According to r²SCAN, YTi2 (Cmcm) has a field gradient Vzz (Y) of -8.48 ×10²¹ V/m², a field gradient's asymmetry (Y) of 0.26, a field gradient Vzz (Ti) of 2.81 ×10²¹ V/m², a field gradient's asymmetry (Ti) of 0.57, a quadrupole coupling size (Ti) of 16.8 MHz and a highest NQR line (Ti) of 3.48 MHz.

According to r²SCAN, KAlTi2O6 (C2/c) has a formation energy of -3.1 eV/atom.

At the r²SCAN level, Ba2Zn3Ga (Fmmm) shows an absorption of a small sphere in water (400 to 700 nm) of 31 μm²/μm³ and an absorption of a small sphere in water (700 to 1350 nm) of 7.2 μm²/μm³.

According to r²SCAN+rVV10, Tl2AsCl5 (I4mm) has a volume of 28 Å³/atom.

According to r²SCAN+rVV10, Ba2PtBi2 (C2/m) has a resistivity times mean free path along worst axis of 113 ×10⁻¹⁶ Ω m².

According to r²SCAN, RbTl2ScF6 (P2_1/c) has a hole mass (at 17° from a) of 9.4 m_e, a hole mass (along b) of 12 m_e and a hole mass (at 17° from the normal to the ab plane) of 17 m_e.

According to r²SCAN+U+rVV10, Rb3Mn2SnCl9 (P-3m1) has a mean Bader basin volume (Rb) of 29.8 Å³, a mean Bader basin volume (Mn) of 11.0 Å³, a mean Bader basin volume (Sn) of 20.2 Å³ and a mean Bader basin volume (Cl) of 31.9 Å³.

At the r²SCAN level, Mg2ZnInGa (P2_1/m) shows an electrons per atom (filled shells, Zn 3d) of 9.9, a band centre from the Fermi level (filled shells, Zn 3d) of -7.84 eV, an electrons per atom (filled shells, In 5s) of 1.5, a band centre from the Fermi level (filled shells, In 5s) of -5.53 eV, an electrons per atom (filled shells, In 5p) of 2.8 and a band centre from the Fermi level (filled shells, In 5p) of -2.58 eV.